Simulation summary

1. tetragonal SrTiO3 in I4/mcm, Hg on Ti's site, net spin 0 μB at charge +2 and 1 μB at charge +1: HSE06 (remark: one charge is never the lowest (negative U); depends on the cell's size; may include a distortion of the host itself; such values missed their lab check) emission width at 0 K (electron capture at charge +2) 0.65 eV